Relaxed structures from a DFT study of an adlayer of atomic P on Al/Ru-terminated RuAl(110)

They can include metastable forms and reference structures, such as a clean host or a free molecule. Learned potentials proposed many of the starting structures, and made any amorphous part.

A slab (Al32PRu32), relaxed in rev-vdW-DF2 with the first 32 atoms held:
65
Lattice="10.3674 0 0 -3.4558 9.7744 0 0 0 22.5" pbc="T T F"
Ru 0.864 1.222 6
Al 3.456 1.222 6
Ru 6.048 1.222 6
Al 8.639 1.222 6
Al 0 3.665 6
Ru 2.592 3.665 6
Al 5.184 3.665 6
Ru 7.776 3.665 6
Ru -0.864 6.109 6
Al 1.728 6.109 6
Ru 4.32 6.109 6
Al 6.912 6.109 6
Al -1.728 8.553 6
Ru 0.864 8.553 6
Al 3.456 8.553 6
Ru 6.048 8.553 6
Al 0 0 8.116
Ru 2.592 0 8.116
Al 5.184 0 8.116
Ru 7.776 0 8.116
Ru -0.864 2.444 8.116
Al 1.728 2.444 8.116
Ru 4.32 2.444 8.116
Al 6.912 2.444 8.116
Al -1.728 4.887 8.116
Ru 0.864 4.887 8.116
Al 3.456 4.887 8.116
Ru 6.048 4.887 8.116
Ru -2.592 7.331 8.116
Al 0 7.331 8.116
Ru 2.592 7.331 8.116
Al 5.184 7.331 8.116
Ru 0.861 1.226 10.204
Al 3.456 1.222 10.225
Ru 6.05 1.218 10.204
Al 8.639 1.222 10.218
Al 5.166 3.641 10.172
Al 0.002 3.664 10.207
Ru 2.587 3.667 10.204
Ru 7.766 3.674 10.227
Ru -0.875 6.115 10.226
Al 1.727 6.109 10.218
Ru 4.331 6.103 10.226
Al 6.911 6.11 10.245
Ru 6.057 8.544 10.226
Al -1.711 8.577 10.172
Ru 0.868 8.551 10.204
Al 3.453 8.555 10.207
Al 5.147 0.025 12.337
Al 10.335 0.031 12.34
Al 1.763 2.419 12.337
Al 6.942 2.414 12.34
Ru -0.838 2.451 12.307
Ru 4.347 2.48 12.305
Al -1.701 4.869 12.315
Ru 0.866 4.86 12.307
Al 3.416 4.907 12.341
Al 0.038 7.313 12.34
Al 5.157 7.35 12.315
Ru 2.591 7.356 12.306
Ru -0.889 9.737 12.305
Ru 4.295 9.766 12.306
Ru 6.007 4.833 12.386
Ru -2.555 7.387 12.386
P 6.912 6.109 13.955

A slab (Al32PRu32), relaxed in rev-vdW-DF2 with the first 32 atoms held:
65
Lattice="10.3674 0 0 -3.4558 9.7744 0 0 0 22.5" pbc="T T F"
Ru 0.864 1.222 6
Al 3.456 1.222 6
Ru 6.048 1.222 6
Al 8.639 1.222 6
Al 0 3.665 6
Ru 2.592 3.665 6
Al 5.184 3.665 6
Ru 7.776 3.665 6
Ru -0.864 6.109 6
Al 1.728 6.109 6
Ru 4.32 6.109 6
Al 6.912 6.109 6
Al -1.728 8.553 6
Ru 0.864 8.553 6
Al 3.456 8.553 6
Ru 6.048 8.553 6
Al 0 0 8.116
Ru 2.592 0 8.116
Al 5.184 0 8.116
Ru 7.776 0 8.116
Ru -0.864 2.444 8.116
Al 1.728 2.444 8.116
Ru 4.32 2.444 8.116
Al 6.912 2.444 8.116
Al -1.728 4.887 8.116
Ru 0.864 4.887 8.116
Al 3.456 4.887 8.116
Ru 6.048 4.887 8.116
Ru -2.592 7.331 8.116
Al 0 7.331 8.116
Ru 2.592 7.331 8.116
Al 5.184 7.331 8.116
Ru 0.864 1.221 10.214
Al 3.47 1.225 10.249
Ru 6.048 1.222 10.244
Al 8.626 1.218 10.248
Al 0.016 3.667 10.205
Ru 2.607 3.655 10.212
Al 5.186 3.652 10.249
Ru 7.798 3.696 10.17
Ru -0.864 6.109 10.203
Al 1.731 6.093 10.206
Ru 4.32 6.109 10.214
Al 6.907 6.125 10.205
Ru 0.843 8.522 10.169
Al -1.744 8.551 10.204
Al 3.455 8.567 10.248
Ru 6.033 8.563 10.213
Al 7.046 2.636 12.244
Al 1.592 9.584 12.243
Al 10.279 0.007 12.34
Al 1.815 2.438 12.34
Ru -0.78 2.476 12.298
Al 3.489 4.807 12.34
Al -1.711 4.914 12.336
Ru 0.877 4.877 12.303
Ru 6.049 4.979 12.298
Ru 2.591 7.242 12.297
Al -0.018 7.305 12.336
Ru 7.761 7.342 12.303
Al 5.149 7.411 12.341
Ru -0.95 9.742 12.297
Ru 7.638 0.097 12.463
Ru 4.455 2.348 12.463
P 6.047 1.223 13.862

A slab (Al32P4Ru32), relaxed in rev-vdW-DF2 with the first 32 atoms held:
68
Lattice="10.3674 0 0 -3.4558 9.7744 0 0 0 22.5" pbc="T T F"
Ru 0.864 1.222 6
Al 3.456 1.222 6
Ru 6.048 1.222 6
Al 8.639 1.222 6
Al 0 3.665 6
Ru 2.592 3.665 6
Al 5.184 3.665 6
Ru 7.776 3.665 6
Ru -0.864 6.109 6
Al 1.728 6.109 6
Ru 4.32 6.109 6
Al 6.912 6.109 6
Al -1.728 8.553 6
Ru 0.864 8.553 6
Al 3.456 8.553 6
Ru 6.048 8.553 6
Al 0 0 8.116
Ru 2.592 0 8.116
Al 5.184 0 8.116
Ru 7.776 0 8.116
Ru -0.864 2.444 8.116
Al 1.728 2.444 8.116
Ru 4.32 2.444 8.116
Al 6.912 2.444 8.116
Al -1.728 4.887 8.116
Ru 0.864 4.887 8.116
Al 3.456 4.887 8.116
Ru 6.048 4.887 8.116
Ru -2.592 7.331 8.116
Al 0 7.331 8.116
Ru 2.592 7.331 8.116
Al 5.184 7.331 8.116
Ru 0.863 1.219 10.234
Al 3.456 1.221 10.152
Ru 6.049 1.223 10.235
Al 8.64 1.221 10.241
Al 0 3.665 10.152
Ru 2.593 3.666 10.235
Al 5.184 3.665 10.241
Ru 7.775 3.662 10.234
Ru -0.862 6.11 10.235
Al 1.728 6.108 10.241
Ru 4.319 6.106 10.234
Al 6.912 6.108 10.152
Ru 0.863 8.549 10.234
Al -1.727 8.552 10.241
Al 3.456 8.552 10.152
Ru 6.049 8.553 10.235
Al 0.002 0 12.293
Al 6.913 2.443 12.293
Al 3.458 4.887 12.292
Al 0.002 7.331 12.293
Ru 2.622 0.04 12.385
Al 1.728 2.441 12.374
Ru 4.292 2.401 12.385
Ru -0.834 2.483 12.386
Ru 0.836 4.844 12.385
Al -1.727 4.885 12.374
Ru 6.078 4.927 12.386
Al 5.184 7.328 12.374
Ru 7.747 7.288 12.385
Ru 2.622 7.37 12.385
Ru 4.291 9.732 12.385
Al 1.728 9.772 12.374
P 8.641 1.218 13.988
P 5.185 3.663 13.988
P 1.728 6.108 13.988
P -1.728 8.551 13.987

A slab (Al32P4Ru32), relaxed in rev-vdW-DF2 with the first 32 atoms held:
68
Lattice="10.3674 0 0 -3.4558 9.7744 0 0 0 22.5" pbc="T T F"
Ru 0.864 1.222 6
Al 3.456 1.222 6
Ru 6.048 1.222 6
Al 8.639 1.222 6
Al 0 3.665 6
Ru 2.592 3.665 6
Al 5.184 3.665 6
Ru 7.776 3.665 6
Ru -0.864 6.109 6
Al 1.728 6.109 6
Ru 4.32 6.109 6
Al 6.912 6.109 6
Al -1.728 8.553 6
Ru 0.864 8.553 6
Al 3.456 8.553 6
Ru 6.048 8.553 6
Al 0 0 8.116
Ru 2.592 0 8.116
Al 5.184 0 8.116
Ru 7.776 0 8.116
Ru -0.864 2.444 8.116
Al 1.728 2.444 8.116
Ru 4.32 2.444 8.116
Al 6.912 2.444 8.116
Al -1.728 4.887 8.116
Ru 0.864 4.887 8.116
Al 3.456 4.887 8.116
Ru 6.048 4.887 8.116
Ru -2.592 7.331 8.116
Al 0 7.331 8.116
Ru 2.592 7.331 8.116
Al 5.184 7.331 8.116
Al -0.001 3.665 10.142
Al 5.183 3.665 10.142
Al -1.728 8.553 10.142
Al 3.456 8.553 10.141
Ru 0.864 1.222 10.236
Al 3.457 1.222 10.246
Ru 6.048 1.222 10.236
Al 8.64 1.222 10.245
Ru 2.592 3.666 10.236
Ru 7.776 3.666 10.236
Ru -0.864 6.109 10.236
Al 1.728 6.11 10.246
Ru 4.32 6.109 10.236
Al 6.912 6.11 10.246
Ru 0.864 8.553 10.236
Ru 6.047 8.553 10.236
Al 5.168 0.01 12.312
Al 10.351 0.011 12.311
Al 1.743 2.432 12.312
Al 6.926 2.433 12.312
Al 3.442 4.897 12.312
Al 8.625 4.899 12.312
Al 0.016 7.32 12.312
Al 5.2 7.321 12.312
Ru -0.822 2.504 12.401
Ru 4.362 2.503 12.402
Ru 0.822 4.827 12.401
Ru 6.006 4.828 12.401
Ru -2.548 7.392 12.401
Ru 2.635 7.392 12.401
Ru -0.907 9.713 12.401
Ru 4.276 9.714 12.401
P 3.454 1.221 13.975
P 8.639 1.222 13.974
P 1.73 6.109 13.975
P 6.912 6.11 13.975

A slab (Al32P6Ru32), relaxed in rev-vdW-DF2 with the first 32 atoms held:
70
Lattice="10.3674 0 0 -3.4558 9.7744 0 0 0 22.5" pbc="T T F"
Ru 0.864 1.222 6
Al 3.456 1.222 6
Ru 6.048 1.222 6
Al 8.639 1.222 6
Al 0 3.665 6
Ru 2.592 3.665 6
Al 5.184 3.665 6
Ru 7.776 3.665 6
Ru -0.864 6.109 6
Al 1.728 6.109 6
Ru 4.32 6.109 6
Al 6.912 6.109 6
Al -1.728 8.553 6
Ru 0.864 8.553 6
Al 3.456 8.553 6
Ru 6.048 8.553 6
Al 0 0 8.116
Ru 2.592 0 8.116
Al 5.184 0 8.116
Ru 7.776 0 8.116
Ru -0.864 2.444 8.116
Al 1.728 2.444 8.116
Ru 4.32 2.444 8.116
Al 6.912 2.444 8.116
Al -1.728 4.887 8.116
Ru 0.864 4.887 8.116
Al 3.456 4.887 8.116
Ru 6.048 4.887 8.116
Ru -2.592 7.331 8.116
Al 0 7.331 8.116
Ru 2.592 7.331 8.116
Al 5.184 7.331 8.116
Al 3.458 1.22 10.134
Al 0 3.665 10.134
Ru 0.864 1.218 10.23
Al 8.635 1.235 10.233
Al 5.192 3.649 10.233
Ru 2.595 3.667 10.23
Al 1.714 6.109 10.233
Ru 4.306 6.087 10.21
Al 6.92 6.103 10.198
Al -1.71 8.55 10.233
Al 3.45 8.556 10.198
Ru 6.064 8.573 10.21
Ru 6.062 1.206 10.253
Ru 7.765 3.679 10.253
Ru -0.881 6.115 10.253
Ru 0.884 8.545 10.253
Al 5.188 7.328 12.108
Al 0.017 0.013 12.289
Al 6.916 2.44 12.309
Al 3.449 4.867 12.289
Al 0.005 7.328 12.309
Ru 2.634 0.044 12.366
Al 1.732 2.441 12.369
Ru 4.293 2.39 12.366
Ru -0.83 2.493 12.367
Ru 0.829 4.839 12.367
Al -1.725 4.885 12.356
Al 1.732 9.771 12.355
Ru 6.049 4.897 12.519
Ru 2.608 7.33 12.518
Ru 7.767 7.326 12.518
Ru 4.326 9.759 12.519
P 8.747 1.334 14.072
P 5.096 3.54 14.071
P 1.659 5.97 14.071
P -1.641 8.679 14.071
P 6.167 6.636 14.185
P 4.207 8.021 14.185

A slab (Al32P6Ru32), relaxed in rev-vdW-DF2 with the first 32 atoms held:
70
Lattice="10.3674 0 0 -3.4558 9.7744 0 0 0 22.5" pbc="T T F"
Ru 0.864 1.222 6
Al 3.456 1.222 6
Ru 6.048 1.222 6
Al 8.639 1.222 6
Al 0 3.665 6
Ru 2.592 3.665 6
Al 5.184 3.665 6
Ru 7.776 3.665 6
Ru -0.864 6.109 6
Al 1.728 6.109 6
Ru 4.32 6.109 6
Al 6.912 6.109 6
Al -1.728 8.553 6
Ru 0.864 8.553 6
Al 3.456 8.553 6
Ru 6.048 8.553 6
Al 0 0 8.116
Ru 2.592 0 8.116
Al 5.184 0 8.116
Ru 7.776 0 8.116
Ru -0.864 2.444 8.116
Al 1.728 2.444 8.116
Ru 4.32 2.444 8.116
Al 6.912 2.444 8.116
Al -1.728 4.887 8.116
Ru 0.864 4.887 8.116
Al 3.456 4.887 8.116
Ru 6.048 4.887 8.116
Ru -2.592 7.331 8.116
Al 0 7.331 8.116
Ru 2.592 7.331 8.116
Al 5.184 7.331 8.116
Al 0.001 3.664 10.125
Al 6.91 6.11 10.126
Al 3.459 1.22 10.197
Al 8.653 1.241 10.203
Al 5.197 3.685 10.203
Ru 7.78 3.672 10.232
Ru -0.869 6.103 10.232
Al 1.714 6.09 10.204
Al -1.742 8.534 10.203
Al 3.452 8.555 10.198
Ru 0.886 1.211 10.254
Ru 6.048 1.223 10.271
Ru 2.609 3.648 10.254
Ru 4.302 6.127 10.254
Ru 0.863 8.551 10.271
Ru 6.025 8.563 10.254
Al 0 0 12.303
Al 5.183 0 12.34
Al 6.932 2.473 12.305
Al 3.455 4.887 12.303
Al -0.021 7.302 12.305
Ru -0.829 2.493 12.356
Al 1.712 2.455 12.369
Ru 0.829 4.838 12.356
Al -1.728 4.888 12.401
Ru 6.082 4.937 12.357
Al 5.198 7.321 12.369
Ru 7.739 7.282 12.357
Ru 7.773 0.005 12.475
Ru 4.325 2.443 12.474
Ru 2.586 7.331 12.475
Ru -0.862 9.77 12.474
P 8.764 1.353 14.086
P 5.264 3.828 14.086
P 1.646 5.948 14.086
P -1.854 8.422 14.086
P 3.456 1.222 14.197
P 3.449 8.557 14.197

A slab (Al32P6Ru32), relaxed in rev-vdW-DF2 with the first 32 atoms held:
70
Lattice="10.3674 0 0 -3.4558 9.7744 0 0 0 22.5" pbc="T T F"
Ru 0.864 1.222 6
Al 3.456 1.222 6
Ru 6.048 1.222 6
Al 8.639 1.222 6
Al 0 3.665 6
Ru 2.592 3.665 6
Al 5.184 3.665 6
Ru 7.776 3.665 6
Ru -0.864 6.109 6
Al 1.728 6.109 6
Ru 4.32 6.109 6
Al 6.912 6.109 6
Al -1.728 8.553 6
Ru 0.864 8.553 6
Al 3.456 8.553 6
Ru 6.048 8.553 6
Al 0 0 8.116
Ru 2.592 0 8.116
Al 5.184 0 8.116
Ru 7.776 0 8.116
Ru -0.864 2.444 8.116
Al 1.728 2.444 8.116
Ru 4.32 2.444 8.116
Al 6.912 2.444 8.116
Al -1.728 4.887 8.116
Ru 0.864 4.887 8.116
Al 3.456 4.887 8.116
Ru 6.048 4.887 8.116
Ru -2.592 7.331 8.116
Al 0 7.331 8.116
Ru 2.592 7.331 8.116
Al 5.184 7.331 8.116
Al 8.639 1.222 10.145
Al 1.727 6.11 10.145
Ru 0.873 1.216 10.247
Al 3.455 1.222 10.181
Ru 6.037 1.229 10.247
Al -0.001 3.666 10.238
Ru 2.6 3.659 10.247
Al 5.183 3.666 10.187
Ru 7.766 3.673 10.247
Ru -0.875 6.116 10.247
Ru 4.329 6.103 10.247
Al 6.911 6.109 10.181
Ru 6.056 8.546 10.247
Al -1.729 8.553 10.187
Ru 0.854 8.56 10.247
Al 3.455 8.553 10.238
Al 10.354 0.009 12.339
Al 6.922 2.436 12.339
Al 1.712 2.455 12.301
Al -1.713 4.877 12.301
Al 3.443 4.896 12.339
Al 0.011 7.323 12.339
Al 5.167 7.342 12.301
Al 1.743 9.764 12.301
Ru 2.593 0.005 12.448
Ru 7.805 0.044 12.398
Ru 4.316 2.441 12.448
Ru 9.472 2.401 12.398
Ru 0.893 4.931 12.398
Ru 6.049 4.892 12.448
Ru 2.56 7.289 12.398
Ru 7.772 7.328 12.448
P -0.001 3.666 13.991
P 3.454 8.554 13.991
P 3.462 1.217 14.186
P 5.18 3.668 14.181
P 6.918 6.105 14.186
P -1.731 8.555 14.181

A slab (Al32P6Ru32), relaxed in rev-vdW-DF2 with the first 32 atoms held:
70
Lattice="10.3674 0 0 -3.4558 9.7744 0 0 0 22.5" pbc="T T F"
Ru 0.864 1.222 6
Al 3.456 1.222 6
Ru 6.048 1.222 6
Al 8.639 1.222 6
Al 0 3.665 6
Ru 2.592 3.665 6
Al 5.184 3.665 6
Ru 7.776 3.665 6
Ru -0.864 6.109 6
Al 1.728 6.109 6
Ru 4.32 6.109 6
Al 6.912 6.109 6
Al -1.728 8.553 6
Ru 0.864 8.553 6
Al 3.456 8.553 6
Ru 6.048 8.553 6
Al 0 0 8.116
Ru 2.592 0 8.116
Al 5.184 0 8.116
Ru 7.776 0 8.116
Ru -0.864 2.444 8.116
Al 1.728 2.444 8.116
Ru 4.32 2.444 8.116
Al 6.912 2.444 8.116
Al -1.728 4.887 8.116
Ru 0.864 4.887 8.116
Al 3.456 4.887 8.116
Ru 6.048 4.887 8.116
Ru -2.592 7.331 8.116
Al 0 7.331 8.116
Ru 2.592 7.331 8.116
Al 5.184 7.331 8.116
Al 0 3.665 10.12
Al 5.184 3.665 10.12
Al 3.471 1.238 10.21
Al 8.655 1.238 10.21
Ru 2.592 3.666 10.237
Ru 7.776 3.666 10.236
Al 1.712 6.093 10.21
Al 6.896 6.093 10.21
Al -1.728 8.553 10.196
Al 3.456 8.553 10.196
Ru 0.887 1.212 10.251
Ru 6.07 1.212 10.25
Ru -0.887 6.119 10.25
Ru 4.297 6.119 10.251
Ru 0.864 8.553 10.271
Ru 6.048 8.553 10.271
Al 0.004 0.023 12.321
Al 5.188 0.023 12.321
Al 1.738 2.455 12.346
Al 6.922 2.455 12.346
Al 3.445 4.876 12.346
Al 8.628 4.876 12.346
Al -0.004 7.308 12.321
Al 5.18 7.308 12.321
Ru -0.818 2.498 12.358
Ru 4.366 2.498 12.358
Ru 0.818 4.832 12.358
Ru 6.002 4.833 12.358
Ru 2.587 7.338 12.479
Ru 7.771 7.338 12.479
Ru -0.859 9.767 12.479
Ru 4.325 9.767 12.479
P 3.584 1.358 14.086
P 8.769 1.357 14.086
P 1.598 5.973 14.086
P 6.781 5.974 14.086
P -1.725 8.551 14.204
P 3.456 8.552 14.204

A slab (Al32P8Ru32), relaxed in rev-vdW-DF2 with the first 32 atoms held:
72
Lattice="10.3674 0 0 -3.4558 9.7744 0 0 0 22.5" pbc="T T F"
Ru 0.864 1.222 6
Al 3.456 1.222 6
Ru 6.048 1.222 6
Al 8.639 1.222 6
Al 0 3.665 6
Ru 2.592 3.665 6
Al 5.184 3.665 6
Ru 7.776 3.665 6
Ru -0.864 6.109 6
Al 1.728 6.109 6
Ru 4.32 6.109 6
Al 6.912 6.109 6
Al -1.728 8.553 6
Ru 0.864 8.553 6
Al 3.456 8.553 6
Ru 6.048 8.553 6
Al 0 0 8.116
Ru 2.592 0 8.116
Al 5.184 0 8.116
Ru 7.776 0 8.116
Ru -0.864 2.444 8.116
Al 1.728 2.444 8.116
Ru 4.32 2.444 8.116
Al 6.912 2.444 8.116
Al -1.728 4.887 8.116
Ru 0.864 4.887 8.116
Al 3.456 4.887 8.116
Ru 6.048 4.887 8.116
Ru -2.592 7.331 8.116
Al 0 7.331 8.116
Ru 2.592 7.331 8.116
Al 5.184 7.331 8.116
Ru 0.88 1.249 10.213
Al 3.454 1.223 10.242
Ru 6.064 1.249 10.213
Al 8.637 1.223 10.241
Ru 2.571 3.641 10.213
Ru 7.755 3.641 10.214
Al -0.002 3.667 10.242
Al 5.181 3.667 10.242
Ru -0.848 6.136 10.214
Al 1.726 6.111 10.242
Ru 4.336 6.136 10.214
Al 6.91 6.11 10.242
Ru 0.843 8.529 10.214
Ru 6.027 8.528 10.213
Al -1.73 8.554 10.242
Al 3.453 8.555 10.242
Al 5.181 0.002 12.081
Al 10.363 0.003 12.08
Al 3.452 4.89 12.08
Al 8.636 4.89 12.08
Al 1.724 2.447 12.338
Al 6.908 2.446 12.338
Al -0.004 7.334 12.338
Al 5.18 7.334 12.338
Ru 2.588 0.004 12.55
Ru 7.772 0.003 12.549
Ru 4.316 2.447 12.549
Ru 9.5 2.447 12.548
Ru 0.86 4.891 12.55
Ru 6.044 4.89 12.55
Ru 2.588 7.334 12.549
Ru 7.772 7.334 12.549
P 4.21 0.689 14.135
P 9.394 0.689 14.135
P -0.763 4.205 14.135
P 4.421 4.205 14.135
P 2.482 5.576 14.136
P 7.665 5.577 14.136
P -2.491 9.092 14.135
P 2.696 9.091 14.136

A slab (Al32P8Ru32), relaxed in rev-vdW-DF2 with the first 32 atoms held:
72
Lattice="10.3674 0 0 -3.4558 9.7744 0 0 0 22.5" pbc="T T F"
Ru 0.864 1.222 6
Al 3.456 1.222 6
Ru 6.048 1.222 6
Al 8.639 1.222 6
Al 0 3.665 6
Ru 2.592 3.665 6
Al 5.184 3.665 6
Ru 7.776 3.665 6
Ru -0.864 6.109 6
Al 1.728 6.109 6
Ru 4.32 6.109 6
Al 6.912 6.109 6
Al -1.728 8.553 6
Ru 0.864 8.553 6
Al 3.456 8.553 6
Ru 6.048 8.553 6
Al 0 0 8.116
Ru 2.592 0 8.116
Al 5.184 0 8.116
Ru 7.776 0 8.116
Ru -0.864 2.444 8.116
Al 1.728 2.444 8.116
Ru 4.32 2.444 8.116
Al 6.912 2.444 8.116
Al -1.728 4.887 8.116
Ru 0.864 4.887 8.116
Al 3.456 4.887 8.116
Ru 6.048 4.887 8.116
Ru -2.592 7.331 8.116
Al 0 7.331 8.116
Ru 2.592 7.331 8.116
Al 5.184 7.331 8.116
Ru 0.864 1.222 10.181
Al 3.479 1.206 10.223
Al 8.617 1.239 10.222
Al 5.206 3.649 10.222
Al -0.023 3.681 10.223
Ru 2.591 3.666 10.181
Al 1.705 6.126 10.223
Ru 4.32 6.109 10.181
Al 6.934 6.094 10.223
Al -1.705 8.537 10.223
Al 3.433 8.569 10.223
Ru 6.047 8.553 10.181
Ru 6.048 1.222 10.258
Ru 7.776 3.666 10.258
Ru -0.864 6.11 10.259
Ru 0.864 8.553 10.258
Al 0 0 12.136
Al 1.727 2.444 12.136
Al 3.457 4.886 12.136
Al 5.184 7.33 12.137
Al 5.184 -0.001 12.323
Al 6.912 2.443 12.323
Al -1.727 4.888 12.324
Al -0.001 7.332 12.324
Ru 7.773 0.002 12.505
Ru 4.323 2.442 12.505
Ru 9.501 2.446 12.505
Ru 0.862 4.89 12.505
Ru 6.051 4.885 12.505
Ru -2.589 7.329 12.505
Ru 2.589 7.333 12.505
Ru -0.861 9.773 12.505
P 9.263 0.783 14.17
P 2.835 1.663 14.169
P 0.623 3.226 14.17
P 4.562 4.106 14.17
P 2.351 5.67 14.169
P 6.291 6.548 14.17
P 4.077 8.113 14.169
P -2.349 8.992 14.169

A slab (Al32P8Ru32), relaxed in rev-vdW-DF2 with the first 32 atoms held:
72
Lattice="10.3674 0 0 -3.4558 9.7744 0 0 0 22.5" pbc="T T F"
Ru 0.864 1.222 6
Al 3.456 1.222 6
Ru 6.048 1.222 6
Al 8.639 1.222 6
Al 0 3.665 6
Ru 2.592 3.665 6
Al 5.184 3.665 6
Ru 7.776 3.665 6
Ru -0.864 6.109 6
Al 1.728 6.109 6
Ru 4.32 6.109 6
Al 6.912 6.109 6
Al -1.728 8.553 6
Ru 0.864 8.553 6
Al 3.456 8.553 6
Ru 6.048 8.553 6
Al 0 0 8.116
Ru 2.592 0 8.116
Al 5.184 0 8.116
Ru 7.776 0 8.116
Ru -0.864 2.444 8.116
Al 1.728 2.444 8.116
Ru 4.32 2.444 8.116
Al 6.912 2.444 8.116
Al -1.728 4.887 8.116
Ru 0.864 4.887 8.116
Al 3.456 4.887 8.116
Ru 6.048 4.887 8.116
Ru -2.592 7.331 8.116
Al 0 7.331 8.116
Ru 2.592 7.331 8.116
Al 5.184 7.331 8.116
Ru 0.847 1.198 10.201
Al 3.455 1.222 10.229
Ru 6.035 1.194 10.205
Al 8.65 1.226 10.212
Al 0.001 3.665 10.229
Ru 2.609 3.69 10.201
Al 5.173 3.661 10.212
Ru 7.789 3.694 10.205
Ru -0.886 6.087 10.206
Al 1.727 6.098 10.212
Al 6.894 6.121 10.247
Al 3.473 8.54 10.247
Al -1.727 8.564 10.212
Ru 0.886 8.574 10.205
Ru 4.318 6.107 10.286
Ru 6.049 8.555 10.286
Al 1.728 2.444 12.064
Al 6.912 2.444 12.085
Al 0 7.331 12.085
Al 0.018 0.026 12.331
Al 5.168 0.011 12.307
Al -1.712 4.876 12.307
Al 3.438 4.862 12.331
Al 5.184 7.331 12.369
Ru 2.597 0.005 12.521
Ru 7.784 0.019 12.521
Ru 4.317 2.437 12.521
Ru -0.862 2.451 12.521
Ru 0.858 4.883 12.521
Ru 6.04 4.869 12.521
Ru -2.577 7.345 12.521
Ru 2.577 7.317 12.521
P 2.683 1.768 14.126
P 0.772 3.119 14.126
P 7.921 1.815 14.153
P 5.902 3.072 14.153
P 6.859 6.147 14.193
P 0.929 6.588 14.153
P -0.929 8.073 14.153
P 3.51 8.514 14.193

A slab (Al32P8Ru32), relaxed in rev-vdW-DF2 with the first 32 atoms held:
72
Lattice="10.3674 0 0 -3.4558 9.7744 0 0 0 22.5" pbc="T T F"
Ru 0.864 1.222 6
Al 3.456 1.222 6
Ru 6.048 1.222 6
Al 8.639 1.222 6
Al 0 3.665 6
Ru 2.592 3.665 6
Al 5.184 3.665 6
Ru 7.776 3.665 6
Ru -0.864 6.109 6
Al 1.728 6.109 6
Ru 4.32 6.109 6
Al 6.912 6.109 6
Al -1.728 8.553 6
Ru 0.864 8.553 6
Al 3.456 8.553 6
Ru 6.048 8.553 6
Al 0 0 8.116
Ru 2.592 0 8.116
Al 5.184 0 8.116
Ru 7.776 0 8.116
Ru -0.864 2.444 8.116
Al 1.728 2.444 8.116
Ru 4.32 2.444 8.116
Al 6.912 2.444 8.116
Al -1.728 4.887 8.116
Ru 0.864 4.887 8.116
Al 3.456 4.887 8.116
Ru 6.048 4.887 8.116
Ru -2.592 7.331 8.116
Al 0 7.331 8.116
Ru 2.592 7.331 8.116
Al 5.184 7.331 8.116
Ru 0.876 1.238 10.204
Al 3.472 1.211 10.229
Al 8.628 1.229 10.188
Ru 2.579 3.648 10.205
Al -0.017 3.676 10.229
Al 5.193 3.659 10.188
Al 1.717 6.117 10.187
Ru 4.332 6.127 10.205
Al 6.928 6.097 10.228
Al -1.717 8.545 10.187
Ru 6.035 8.535 10.205
Al 3.439 8.564 10.229
Ru 6.05 1.226 10.262
Ru 7.773 3.662 10.262
Ru -0.862 6.113 10.262
Ru 0.861 8.549 10.261
Al 0.002 -0.001 12.133
Al 3.456 4.888 12.133
Al 5.184 0.001 12.347
Al 1.727 2.445 12.274
Al 6.911 2.443 12.34
Al 8.638 4.887 12.347
Al 0.001 7.332 12.34
Al 5.185 7.331 12.273
Ru 7.781 0.012 12.476
Ru 9.493 2.434 12.476
Ru 4.329 2.453 12.477
Ru 0.869 4.9 12.476
Ru 6.041 4.874 12.477
Ru -2.582 7.34 12.477
Ru 2.581 7.321 12.476
Ru -0.87 9.762 12.477
P 9.337 0.727 14.193
P 3.382 1.273 14.177
P 0.071 3.614 14.176
P 4.486 4.158 14.193
P 2.426 5.615 14.193
P 6.837 6.161 14.177
P 3.529 8.5 14.175
P -2.425 9.045 14.194

A slab (Al32P10Ru32), relaxed in rev-vdW-DF2 with the first 32 atoms held:
74
Lattice="10.3674 0 0 -3.4558 9.7744 0 0 0 22.5" pbc="T T F"
Ru 0.864 1.222 6
Al 3.456 1.222 6
Ru 6.048 1.222 6
Al 8.639 1.222 6
Al 0 3.665 6
Ru 2.592 3.665 6
Al 5.184 3.665 6
Ru 7.776 3.665 6
Ru -0.864 6.109 6
Al 1.728 6.109 6
Ru 4.32 6.109 6
Al 6.912 6.109 6
Al -1.728 8.553 6
Ru 0.864 8.553 6
Al 3.456 8.553 6
Ru 6.048 8.553 6
Al 0 0 8.116
Ru 2.592 0 8.116
Al 5.184 0 8.116
Ru 7.776 0 8.116
Ru -0.864 2.444 8.116
Al 1.728 2.444 8.116
Ru 4.32 2.444 8.116
Al 6.912 2.444 8.116
Al -1.728 4.887 8.116
Ru 0.864 4.887 8.116
Al 3.456 4.887 8.116
Ru 6.048 4.887 8.116
Ru -2.592 7.331 8.116
Al 0 7.331 8.116
Ru 2.592 7.331 8.116
Al 5.184 7.331 8.116
Ru 0.853 1.208 10.208
Al 3.463 1.22 10.209
Al 8.633 1.22 10.235
Al -0.005 3.673 10.208
Ru 2.603 3.683 10.223
Al 5.182 3.66 10.235
Ru 7.775 3.666 10.204
Al 1.722 6.107 10.235
Ru 4.309 6.095 10.208
Al 6.919 6.108 10.209
Al -1.729 8.547 10.235
Ru 0.863 8.553 10.204
Al 3.451 8.56 10.208
Ru 6.059 8.57 10.223
Ru 6.046 1.221 10.263
Ru -0.866 6.108 10.263
Al 1.736 2.458 12.126
Al 5.193 7.345 12.128
Al 6.968 2.525 12.265
Al 8.604 4.84 12.287
Al 3.445 4.876 12.292
Al 0.056 7.412 12.265
Al 1.692 9.728 12.287
Al 6.901 9.762 12.292
Ru 2.574 0.005 12.485
Ru 7.742 0.026 12.527
Ru -0.856 2.431 12.485
Ru 4.353 2.423 12.529
Ru 0.83 4.914 12.528
Ru 6.03 4.892 12.485
Ru -2.558 7.31 12.529
Ru 2.6 7.319 12.485
P 2.723 1.731 14.189
P 0.721 3.147 14.189
P 6.181 6.616 14.19
P 4.175 8.036 14.19
P 6.084 1.279 14.325
P 8.434 1.456 14.28
P 5.471 3.553 14.282
P -0.827 6.166 14.325
P 1.523 6.343 14.28
P -1.44 8.44 14.282
